DFT results

When trigonal SnPd3Sc2 (11-20) in P-3m1, trigonal is calculated with r2SCAN meta-GGA (remark: on (11−20), next to Pd and Sc), the final-state energy for CH4 dissociation onto adjacent sites (r2SCAN) is -0.19 eV. When orthorhombic WCrO4 (010) in Cmmm, orthorhombic is calculated with PET-MAD, on structures that it relaxed and DFT didn't (remark: on (010), next to Cr and O), the dissociative adsorption barrier of gas-phase H2 (MLIP, on MLIP-relaxed structures) is 1.24 eV, the dissociation barrier of adsorbed H2 (MLIP, on MLIP-relaxed structures) is 1.81 eV, the H2 dissociation TS energy from a machine-learning potential on structures it optimized is 1.24 eV and the MLIP energy of adjacent coadsorbed H2 fragments (MLIP-relaxed structures) is 0.58 eV. When trigonal Sc18MgY8N27 (01-11) in P-3m1, trigonal is calculated with r2SCAN meta-GGA, the surface energy σ is 1.74 J m⁻². We ran HSEsol on monoclinic In16Cd7HgBr32 in C2/m, monoclinic and found that its net magnetic moment μ is 0.00 Bohr magnetons per atom. When an arsenic interstitial defect (As_{i}) in orthorhombic GaMg2SbN4 in Pmn2_1, orthorhombic is calculated with the study of a defect (r2SCAN, against HSE06's band edges, with one trapped carrier's self-interaction removed), the ΔEf of the defect at midgap under optimal growth conditions for its formation is 5.64 eV and the ΔEf of the interstitial (EF at mid-gap, μ of the pure element) is 4.89 eV. When a neutral oxygen monovacancy (V_{O}) in tetragonal GaSc2LiO in P4/mmm, tetragonal is calculated with r2SCAN meta-GGA, the M_tot(with vacancy) − M_tot(pristine) is 0.00 μB. We ran r2SCAN+rVV10 on cubic Cd2Ti4N (210) in Fd-3m, cubic and found that its surface energy σ is 1.66 J m⁻². We ran band alignment in G0W0 (on r2SCAN's bands) on the (10-14) surface of KLaTe2 in R-3m (atoms: as cut) and found that its G₀W₀ ionisation potential (IP) is 5.41 eV and its G0W0 electron affinity is 2.74 eV. When ilmenite-type zinc metastannate in R-3, rhombohedral is calculated with r2SCAN+rVV10, the DOS effective mass of electrons mde is 0.23 m₀, the DOS effective mass md* for holes is 12.18 m₀, the minimum energy separation to the next conduction band for states near the CBM is 3.95 eV, the lightest principal electron mass is 0.23 m₀, the electron effective mass in the heaviest direction is 0.24 m₀ and the energy of the lowest opposite-spin conduction state above the conduction band minimum is 0.00 eV. When hexagonal Au2Sb3 in P6_3/mmc, hexagonal is calculated with r2SCAN+D4, the volume is 25.2 Å^3/atom. We ran r2SCAN+D4 on rhombohedral Mo2Ta2O11 in R-3m, rhombohedral and found that its bulk modulus is 53 GPa. When orthorhombic Ti15ScN8 in Imm2, orthorhombic (compare: mixture) is calculated with PBEsol against the same mixture relaxed again, the PBEsol energy relative to the mixture of competing phases is 13 meV/atom.